DFT results

trigonal Cu2Al3 (P-3m1, trigonal), chlorine interstitial, after kicking one copper atom out of its site by DFT (r2SCAN) => distance from the Cl defect atom to the nearest Cu site of the perfect lattice 1.12 Å